DFT results

[transition-state theory on r2SCAN+rVV10] model SiOCH: methylated a-SiO2, 2.8 Si-CH3 nm⁻², 1.4 OH nm⁻², reaction O-H* + Ru(EtCp)2 → O-Ru(EtCp)* + EtCpH (Ru(EtCp)2 = bis(ethylcyclopentadienyl)ruthenium) at a full inhibitor layer of (dimethylamino)dimethyl(octyl)silane (bound by SiMe2(nOct)(NMe2) + H* → SiC10H23* + C2H7N; 0.7 per nm²), A = 1.45 nm², P = 10 Pa (remark: not checked against measurements; one patch of a glass that a learned potential made; the slab may have a lower form; with estimated vibrations): k_B T² d ln k/dT for the reaction from the adsorbed state at 250 °C = 2.26 eV, log10 of the prefactor of the reaction from the adsorbed state in s⁻¹ at 250 °C = 13.2, lg(k/s⁻¹) for the reaction starting from the adsorbed state, 250 °C = -8.5, log10 of the backward rate constant (s⁻¹) at 250 °C = 7.4, Arrhenius activation energy for product desorption into the gas phase at 250 °C = 1.57 eV, log10 A (s⁻¹) for desorption of the gaseous product at 250 °C = 19.2